Simulation summary

r²SCAN+rVV10 run on RuAl(100) [Pm-3m]/Bi(01-12) [R-3m] interface finished: ideal work of separation (W_sep) = 3.35 J m-2, shortest interatomic distance across the interface = 2.67 Å, CPD = 0.33 eV
r²SCAN+rVV10 run on PaAs(100) [Fm-3m]/InGaP2(001) [P-4m2] [zincblende (100)] interface (remark: this method failed a lab check: work of separation) finished: ideal work of separation (W_sep) = 1.77 J m-2
r²SCAN+rVV10 run on Nb3Au(100) [Pm-3n]/ZrSi2(010) [Cmcm] interface finished: ideal work of separation (W_sep) = 4.86 J m-2, shortest interatomic distance across the interface = 2.51 Å, CPD = -0.91 eV
r²SCAN+rVV10 run on BeSe(110) [F-43m]/CaPtO3(110) [Cmcm] interface finished: ideal work of separation (W_sep) = 2.16 J m-2, shortest interatomic distance across the interface = 1.53 Å, interfacial dipole energy = -0.01 eV
r²SCAN+rVV10 run on TaP(101) [I41md]/HfSiO4(100) [I41/amd] interface (remark: this method failed a lab check: work of separation) finished: ideal work of separation (W_sep) = 1.55 J m-2
r²SCAN+rVV10 run on Pd(001) on top of rutile-structured RuO2(101) finished: separation work = 2.30 J m-2, work of adhesion (limited to the metal's work of cohesion) = 2.30 J m-2, wetting angle = 84 deg, equilibrium interface separation d_eq = 1.69 Å
r²SCAN+rVV10 run on Ia-3 Sc2O3(100) on Fm-3m PbS(100) finished: ideal work of separation (W_sep) = 0.81 J m-2, shortest interatomic distance across the interface = 2.24 Å, interfacial dipole energy = -0.08 eV
r²SCAN+rVV10 run on BaTiO3(110) [P4mm]/GaAs(110) [F-43m] interface finished: ideal work of separation (W_sep) = 1.16 J m-2, shortest interatomic distance across the interface = 1.95 Å, interfacial dipole energy = -1.54 eV
r²SCAN+rVV10 run on La2BiO2(103) [I4/mmm]/CuAlTe2(110) [I-42d] interface (remark: this method failed a lab check: work of separation) finished: ideal work of separation (W_sep) = 0.77 J m-2
r²SCAN+rVV10 run on Pm-3m PrMg(111) on R-3m PtCoO2(0001) finished: ideal work of separation (W_sep) = 4.92 J m-2, shortest interatomic distance across the interface = 2.63 Å, CPD = -2.68 eV
r²SCAN+rVV10 run on Pm-3m CuAu3(100) on R3m InSe(0001) (remark: this method failed a lab check: work of separation) finished: ideal work of separation (W_sep) = 0.70 J m-2
r²SCAN+rVV10 run on CsO(010) [Immm]/GeS(100) [Pnma] interface finished: ideal work of separation (W_sep) = 0.52 J m-2, shortest interatomic distance across the interface = 2.26 Å, interfacial dipole energy = -2.03 eV
r²SCAN+rVV10 run on Fe(110) [Im-3m]/Ca2V2O7(101) [P-1] interface (remark: this method failed a lab check: work of separation) finished: ideal work of separation (W_sep) = 1.06 J m-2
r²SCAN+rVV10 run on ZrN(100) [Fm-3m]/YNi2(100) [Fd-3m] interface finished: ideal work of separation (W_sep) = 2.46 J m-2, shortest interatomic distance across the interface = 1.89 Å, CPD = -1.87 eV
r²SCAN+rVV10 run on PtSn2(111) [Fm-3m]/SmSI(0001) [R-3m] interface (remark: this method failed a lab check: work of separation) finished: ideal work of separation (W_sep) = 0.29 J m-2
r²SCAN+rVV10 run on Fd-3m HfMo2(100) on Fm-3m MnS(100) (remark: this method failed a lab check: work of separation) finished: ideal work of separation (W_sep) = 3.02 J m-2
r²SCAN+rVV10 run on Al(001) on top of TiSi2(010) (C54 type) finished: separation work = 2.37 J m-2, work of adhesion (limited to the metal's work of cohesion) = 2.37 J m-2, wetting angle = 13 deg, equilibrium interface separation d_eq = 1.41 Å
r²SCAN+rVV10 run on ScAlN2(110) [Pmc21] [wurtzite (10-10)]/La2SiO5(100) [P21/c] interface finished: ideal work of separation (W_sep) = 1.43 J m-2, shortest interatomic distance across the interface = 1.87 Å, interfacial dipole energy = 0.70 eV
r²SCAN+rVV10 run on V2AlC(0001) [P63/mmc]/SrAg5(0001) [P6/mmm] interface finished: ideal work of separation (W_sep) = 3.14 J m-2, shortest interatomic distance across the interface = 2.78 Å, CPD = 0.77 eV
r²SCAN+rVV10 run on ZnTe(110) [F-43m]/CaO(100) [Fm-3m] interface finished: ideal work of separation (W_sep) = 0.36 J m-2, shortest interatomic distance across the interface = 1.98 Å, interfacial dipole energy = 1.91 eV
r²SCAN+rVV10 run on Fm-3m HoN(100) on P42/mnm MgSb2O6(100) finished: ideal work of separation (W_sep) = 1.42 J m-2, shortest interatomic distance across the interface = 2.18 Å, interfacial dipole energy = -4.00 eV
r²SCAN+rVV10 run on GaSb(100) [F-43m]/PdSe(001) [P42/mbc] interface finished: ideal work of separation (W_sep) = 1.68 J m-2, shortest interatomic distance across the interface = 2.40 Å, interfacial dipole energy = -0.90 eV
r²SCAN+rVV10 run on LaMg3(100) [Fm-3m]/Bi2O2Se(112) [I4/mmm] interface (remark: this method failed a lab check: work of separation) finished: ideal work of separation (W_sep) = 2.29 J m-2
r²SCAN+rVV10 run on HfN(100) [Fm-3m]/ZnSb(010) [Pbca] interface (remark: this method failed a lab check: work of separation) finished: ideal work of separation (W_sep) = 1.39 J m-2